Computed values

According to r²SCAN, antipolar orthorhombic (Pbca) HfO2 with In on 6.25% of the cation sites and Ta on 6.25% of the cation sites (stress-free, one quasi-random Hf28In2Ta2O64 cell) (remark: not checked against measurements) has a relative energy with respect to the ferroelectric Pca2_1 phase of -13.5 meV per formula unit.